cubic GaIn$_3$P$_4$ [P$\bar{4}$3m] was studied in r2SCAN (remark: doubtful), where its κ$_l$,avg (300 K, no isotope scattering) equals 54.19 W/(m·K).